Computed values

monoclinic NbReSi4 (C2/m, monoclinic), (1 0 0) slab, 11.9 Å film | DFT (PBE) | DOS near E_F (about ±0.2 eV) 0.480 states/eV per atom
Ca2AsH (P4/mmm), neutral As vacancy, 32-atom cell | DFT (PBEsol) | mean outward displacement of first-shell atoms from the defect site 0.066 Å | maximum host-atom displacement Δr_max 0.077 Å